Calculated properties

hydrogen-covered diamond (001) with 2×1 periodicity, reaction Cl(g) + H* → HCl(g) (abstraction by a radical) at a surface C atom, 1.01 nm² cell / RPBE//r2SCAN+rVV10 (remark: not checked against measurements) / adsorption energy before reaction (negative if bound): -0.71 eV / reaction energy (from the separated reactants to the separated products): -0.05 eV
4H-SiC(0001) with 1 ML OH (one per top Si), reaction O-H* + AlMe3 → O-AlMe2* + CH4 (first ligand exchange), 0.98 nm² cell / rev-vdW-DF2//r2SCAN+rVV10 (remark: not checked against measurements; on the hexagonally stacked one of this polytype's two terraces) / adsorption energy before reaction (negative if bound): -0.68 eV / reaction energy (from the separated reactants to the separated products): -2.26 eV / reaction energy (from the separated reactants to the adsorbed products, before desorption): -2.42 eV / desorption energy of the gaseous product: 0.15 eV